[r2SCAN] ζ-Cu10Sb3: elastic constant (C11) = 142 GPa, elastic constant (C12) = 86.6 GPa, elastic constant (C13) = 103 GPa, elastic constant (C33) = 184 GPa, elastic constant (C44) = 51.7 GPa
[r2SCAN] Mg4Pt2Au3 (#12): electrons per atom (filled shells, Pt 5d) = 9.4, band centre from the Fermi level (filled shells, Pt 5d) = -3.10 eV, electrons per atom (filled shells, Au 5d) = 9.8, band centre from the Fermi level (filled shells, Au 5d) = -5.02 eV
[r2SCAN] Ta2V3Ge (#166): plasma frequency = 3.14 eV, rms Fermi velocity = 2.60 ×10⁵ m/s, resistivity times mean free path = 14.0 ×10⁻¹⁶ Ω m², lowest plasma frequency = 3.09 eV, highest plasma frequency = 3.22 eV, resistivity times mean free path along best axis = 13.7 ×10⁻¹⁶ Ω m²
[r2SCAN] Ti4CAs2 (#55): hydrostatic bulk modulus = 133 GPa